DFT results

formula & space group & case & functional & remark & isotropic HFCC for ¹³C [MHz] & dipolar ¹³C hyperfine coupling constant T (A∥ = a_iso + 2T) [MHz] \\
\hline
4H-SiC & P63mc & P on C's site next to a vacancy of C, 4H polytype, charge +2, spin 1/2, on the quasi-cubic site of C and the quasi-cubic site of C, about C1 symmetry, nucleus: C with 4 Si at 1.85 to 1.90 Å, 3.68 Å from the atom with the most spin, mean of 2 alike & r2SCAN on HSE06 geometries & in a test radical the isotropic part was over 25% off the all-electron value & 17.1 & 2.97 \\